* decomposition of chemisorbed or physisorbed AlHCl to surface-bound AlH and Cl on Al/Ru-terminated RuAl(110): rev-vdW-DF2 (remark: this method missed its lab check) E_a from the adsorbed reactant 0.78 eV
* β-Si3N4(0001) slab with 6.0 NH2 and 6.0 NH surface sites per nm², reaction N-AlMeCl* + N2H4 → N-AlCl(NHNH2)* + CH4 (co-reactant's ligand exchange; following N-H* + AlMe2Cl → N-AlMeCl* + CH4; the grafted Al is bonded to one N and two NH2 of the surface), 1.50 nm² cell: HSE06-D3(BJ)//r2SCAN+rVV10 calculated E_gap (thin slab, incl. surface states, before reaction) 4.50 eV, highest occupied level of the slab relative to the vacuum level before the reaction -5.42 eV, energy of the slab's lowest unoccupied state relative to the vacuum level before reaction -0.92 eV, calculated thin-slab E_g at the TS including surface states 4.48 eV, calculated energy gap of the reacted thin slab including surface states once any gaseous product has left 4.34 eV, vacuum-referenced highest occupied level of the reacted slab once any volatile product has desorbed -5.16 eV
* bulk CdF2 [Fm-3m], etch reaction CdF2(s) + 2 CH3OH(g) → Cd(OCH3)2(g) + 2 HF(g): r2SCAN+rVV10 overall ΔE per removed atom 4.14 eV
* transition state of the gas-phase reaction Mo(N(CH3)2)4 + cyclo[OSiH2OSiH2] → Mo(OSiH2OSiH2N(CH3)2)(N(CH3)2)3, singlet path, step 2 of 2; second reactant: a molecular model of a siloxane ring of two Si; surface modeled: silica: ωB97X-D3(BJ) magnitude of the imaginary vibrational frequency 76 cm^-1, sum of Hirshfeld charges on the atoms of the first reactant 0.31 e
* Cu [Fm-3m, no. 225], periodically ordered alloy containing 1 Os_Cu per 16 Cu lattice sites, neutral Cu15Os cell of symmetry Im-3m, in tension along [110], other stresses relaxed: r²SCAN (remark: run without spin, though a magnetic state lies lower at the highest stress) [001] lateral strain at a longitudinal tensile strain of 1% -0.9 %, [001] lateral strain at a longitudinal tensile strain of 2.5% -2.3 %, [001] lateral strain at a longitudinal tensile strain of 5% -4.8 %, [001] lateral strain at a longitudinal tensile strain of 6.2% -6.3 %, [001] lateral strain at a longitudinal tensile strain of 6.7% -6.9 %, [001] lateral strain at a longitudinal tensile strain of 7.5% -7.9 %
* surface-hydroxylated m-HfO2(-111) (2.3 OH_t and 2.3 OH_br per nm²), C atom (bonded to 3 H and C; one of 6 alike) of intact adsorbed W(NtBu)2(NMe2)2, coverage 0.57 per nm²: r2SCAN ΔSCF on r2SCAN+rVV10 geometries (remark: its lab check passed, but had no case like this; at best metastable, as a reacted form is lower) C 1s core ionization energy (relative to the vacuum level of the surface with no adsorbate, calibrated using one experimental peak) 289.96 eV
* Ag(111) (clean surface), ordered monolayer of the amine C18H39N (R-NH2 → RNH2*, R = octadecyl), 3.97 molecules per nm², 2 per cell: rev-vdW-DF2 (remark: this kind of calculation missed its lab check; such changes were mostly too negative; not every molecule is bonded to the surface) Φ_coated − Φ_uncoated -1.56 eV
* 5-coordinate surface site on α-AlF3(01-12), ligand transfer F* + Al(C2H5)3 → C2H5* + AlF(C2H5)2, which hands C2H5 to a top Al atom (originally bonded to 5 F), 1.92 nm² cell: rev-vdW-DF2//r2SCAN+rVV10 (remark: not checked against measurements) reactant adsorption energy before reaction (negative means binding) -1.91 eV, ΔE_rxn (separated reactants → adsorbed products, before desorption) -1.11 eV, reaction energy from the separated reactants to the separated products, in the surface's lowest form found 0.34 eV